With GGA-PBEsol, we obtain for Pt6SnPb (space group Fm-3m) (1 + 1 superlattice) a formation energy of -0.24 eV/atom.